Computed values

- Sc2CS in P3m1, -2.25% biaxial strain in the (0001) plane: PBE volume 19.6 Å³/atom